Computed values

orthorhombic SrMg5Ni2 in Immm by r2SCAN → plasma frequency 4.87 eV, rms Fermi velocity 5.62 ×10⁵ m/s, resistivity times mean free path 12.8 ×10⁻¹⁶ Ω m², lowest plasma frequency 4.61 eV, highest plasma frequency 5.09 eV, resistivity times mean free path along best axis 11.9 ×10⁻¹⁶ Ω m²
tetragonal Ti4Mn in I4/m by r2SCAN → states at the Fermi level per eV per atom of its element (Ti 3d) 1.07, states at the Fermi level per eV per atom of its element (Mn 3d) 0.33
triclinic Sn2H3CPO3Cl2 in P-1 by r2SCAN+rVV10 → electrons per atom (filled shells, Cl 3p) 5.5, band centre from the valence band top (filled shells, Cl 3p) -2.13 eV
tetragonal ThCoBN in P4/nmm by r2SCAN → mean Bader basin volume (Th) 18.5 Å³, mean Bader basin volume (Co) 11.3 Å³, mean Bader basin volume (B) 6.7 Å³, mean Bader basin volume (N) 12.9 Å³